Simulation summary

SrAl₂ZrO₆ (I-42m, tetragonal) was studied in mBJ, where its electron effective mass m* equals 1.41 m_0. Within PET-OMat-S (machine-learned potential), Ga₄PbSi (R3m, rhombohedral) (ε_[0001] = +1%, uniaxial) is found to have an atomic volume of 22.4 Å³ per atom. Within PET-OMAD-S (machine-learned potential), ordered In₀.₂Al₀.₈Sb (R3m, rhombohedral) is found to have a polycrystalline shear modulus in the Voigt-Reuss-Hill approximation of 27.02 GPa, a VRH Young's modulus of 68.57 GPa, an elastic modulus C11 of 91.05 GPa, an elastic modulus C12 of 31.18 GPa, an elastic modulus C13 of 25.94 GPa and an elastic modulus C33 of 96.67 GPa. ordered Nb₀.₂₅Ta₀.₇₅Si (Pmmm, orthorhombic) (at 10 gigapascals) was studied in PET-OMAD-S (machine-learned potential), where its atomic volume equals 14.6 Å³ per atom.